Computed values

Experiment gives CaMoO4 (I41/a) a formation enthalpy of -1541.4 kJ/mol (single crystal, 298 K).
Q: What does vdW-DF2 give for powellite (CaMoO4)?
A: The E_f is -2.93 eV/atom.

Task: estimate the BLYP result for CeVO4 in I41/amd.
Answer: E_f -3.17 eV/atom